Task: estimate the LAK on r2SCAN geometries result for an O atom (bonded to 1 In, 1 Ga and 1 Zn; 3.42 Å from the defect) at an O vacancy (charge 0; the missing O was bonded to 1 In and 1 Ga; nearest metals In at 1.6 Å, Ga at 1.6 Å, In at 3.2 Å, Zn at 3.6 Å and Ga at 3.8 Å) in low-density amorphous InGaZnO4 (4.75 g/cm³) (remark: such values missed their lab check; a learned potential made the glass).
Answer: ¹⁷O NMR quadrupolar coupling parameter C_Q 4.08 MHz